Computed values

According to HSE03, rhombohedral Sc₂AlBiO₆ (space group R3) (R3-ordered, unlike-pair fraction 25%) (remark: doubtful: it includes the strain energy of another functional's geometry) has an energy relative to the R3 order with 100% unlike pairs of -34.07 meV/atom.
According to MACE-MPA-0 (machine-learned potential), rhombohedral Sc₂InGaO₆ (space group R3) (R3-ordered, unlike-pair fraction 62%) has an energy relative to the R3 order with 100% unlike pairs of 4.145 meV/atom.
According to DFT (PBE), rhombohedral ScGaAl₂O₆ (space group R3) (R3-ordered, unlike-pair fraction 38%) (remark: doubtful: it includes the strain energy of another functional's geometry) has an energy relative to the R3 order with 100% unlike pairs of 0.098 meV/atom.